DD-r2SCANH with spin-orbit coupling predicts that In2STe2 (Imm2, #44) has a calculated band gap Eg of 1.97 eV. r2SCAN+rVV10 predicts that BaO2Y2 (I4/mmm, #139) has a ΔEf of -2.53 eV per atom. r2SCAN, for the best-conducting or the mean polarisation predicts that AlC4Ta3 (Pm-3m, #221) (remark: above a zero of ε1 at 1.71 eV that is too damped to count) has a lowest plasmon resonance energy (max-conductivity or avg. polarization) of 22.11 eV. r2SCAN meta-GGA predicts that a (31-2)-oriented BS4Y5 surface (C2/m, #12) has a WF of 2.57 eV. r2SCAN+rVV10 predicts that Cs6MgS4 (P6_3mc, #186) has a calculated band gap Eg of 2.07 eV. r2SCAN meta-GGA predicts that a (20-23)-oriented HfNi2Sb surface (P6_3/mmc, #194) (spin-restricted) has a surface energy σ of 1.75 J/m^2. r2SCAN+U gives O6ScV2 (Cm, #8) (remark: without LO-TO splitting) a top zone-centre optical mode of 882 cm-1. r2SCAN meta-GGA gives Ca2Cu6As5 (I4/mmm) a volumetric mass density of 6.25 g/cm3, an E_hull (compound itself excluded from the hull) of 23 meV/atom, an E_coh per atom of 3.65 eV per atom and a D(EF) of 0.22 per eV per atom. r2SCAN meta-GGA predicts that a (10-11)-oriented AlErFe2 surface (P6_3/mmc, #194) has a surface energy σ of 1.75 J/m^2. r2SCAN meta-GGA predicts that SnO2 (Fd-3m) has a magnetization M of 0.00 μB per atom. HSE06 hybrid DFT predicts that MgHgSe2 (Pmn21) has a calculated minimum direct band gap of 1.33 eV and a calculated band gap with SOC of 1.26 eV. r2SCAN meta-GGA predicts that La2CoSb4 (P-4m2) has a width of the hyperbolic energy window of 0.21 eV, a CIE 1976 a,b chroma of 9, a CIELAB L* of 73, an a* (+ red, − green) of 4, a b* color value (+ yellow, − blue) of 8 and a smallest eigenvalue of the plasma frequency tensor of 0.88 eV. r2SCAN meta-GGA predicts that As2CaRh5 (Immm, #71) has a modulus of rigidity (G) of 64 GPa and an E of 169 GPa. HSE06 hybrid DFT gives Tl4GeS4 (Cc) a calculated minimum direct band gap of 2.47 eV. r2SCAN meta-GGA gives O7P2Sb (P2_1/c, #14) a volumetric mass density of 3.69 g/cm3, an E_hull (compound itself excluded from the hull) of -11 meV/atom and an E_coh per atom of 4.97 eV per atom. r2SCAN meta-GGA gives the (22-1) surface of CsRb2LuTe3 (C2/m) a surface energy σ of 0.20 J/m^2. AMSET without the carriers' screening of phonons (r2SCAN's bands fitted to HSE06's, with spin-orbit coupling) gives AsMgPSn (I2_12_12_1, #24) an n-type carrier mobility at 600 K computed with AMSET of 399 cm²/Vs, an AMSET power factor at 600 K and optimal electron doping of 7.7 μW/(cm K²), a thermoelectric power from AMSET for 10¹⁹ electrons/cm³ at 600 K of -154 μV/K, a maximum n-type thermoelectric figure of merit at 600 K for an assumed κL of 0.36, an AMSET electron mobility along the second-best axis at 600 K of 377 cm²/Vs and a polar optical phonon scattering rate of electrons in the pure crystal at 600 K of 25.8 per ps. r2SCAN meta-GGA gives a (001)-oriented BaIn6Ir surface (P4/mmm, #123) a surface energy σ of 0.72 J/m^2. r2SCAN+U predicts that AlCrO3 (R-3, #148) has a volumetric mass density of 4.63 g/cm3 and an E_hull (compound itself excluded from the hull) of 12 meV/atom. r2SCAN meta-GGA predicts that La3GdO (Pm-3m) has a Λ50 at 300 K (phonon BTE, r2SCAN) of 29.0 nm and a 4-phonon to total scattering rate ratio for heat-carrying modes (phonon BTE, r2SCAN, 300 K) of 17.4 %. r2SCAN meta-GGA predicts that the (021) surface of Ca2Ag5 (Ibam) has a surface energy σ of 0.78 J/m^2. r2SCAN+rVV10 predicts that Al4CN3Ti8 (P-3m1, #164) has a magnetization M of 0.00 μB per atom. r2SCAN meta-GGA gives Bi2MnZr6 (P-62m, #189) a max. atomic moment of 3.02 μ_B, a saturation magnetisation μ_0M_s of 0.00 T, an abs((N_↑ − N_↓)/(N_↑ + N_↓)) at EF of 0.00 % and an energy of the lowest non-ferromagnetic order relative to the ferromagnetic state of -15 meV per magnetic atom. r2SCAN+rVV10 gives LiBa2AlSi2 (Ibam) (remark: without scattering by electrons; metallic, and in good metals electrons carry most of the heat; the lattice part leaves out scattering by electrons, so may be too high) a lattice contribution to the thermal conductivity along a at 300 K (Boltzmann transport, r2SCAN functional) of 4.46 W/m·K, a lattice thermal conductivity along the b axis at 300 K (BTE, r2SCAN) of 2.43 W/m·K, a lattice thermal conductivity along the c axis at 300 K (BTE, r2SCAN) of 4.90 W/m·K, an average LTC at 300 K excluding isotope scattering, from r2SCAN Boltzmann transport calculations of 3.97 W/m·K and a lattice thermal conductivity along the most conductive direction at 300 K (BTE, r2SCAN) of 4.90 W/m·K. r2SCAN+rVV10 gives F6PdTl2 (Fm-3m, #225) a modulus of rigidity (G) of 8 GPa and an E of 23 GPa. Boltzmann equation in the hybrid HSE06 predicts that CuO6V2 (P-1, #2) (temperature: 300) (remark: without scattering by spins) has an orientationally averaged κph at T = 300 K from the BTE with HSE06 force constants of 4.12 W/m·K, a smallest eigenvalue of κ_lat (HSE06, phonon BTE, T = 300 K) of 2.33 W/m·K and a highest-to-lowest directional ratio of lattice thermal conductivity κl at 300 K obtained by solving the BTE with HSE06 of 2.48. r2SCAN meta-GGA predicts that CaHfNi2 (Fm-3m) has an atomic volume of 16.9 Å³/atom. r2SCAN meta-GGA gives C2Mo2Nb (R-3m, #166) a modulus of rigidity (G) of 121 GPa and an E of 318 GPa. r2SCAN+rVV10 gives a (011)-oriented Al6O11Sr2 surface (Pnnm, #58) (remark: may be polar) a surface energy σ of 2.01 J/m^2. r2SCAN meta-GGA predicts that BeCaSe2 (I-42d, #122) has an atomic volume of 22.1 Å³/atom. r2SCAN meta-GGA gives the (101) surface of Sc3Ir (Pnma) a surface energy σ of 1.46 J/m^2. r2SCAN meta-GGA gives AuBPd4 (C2/m, #12) an atomic volume of 14.3 Å³/atom.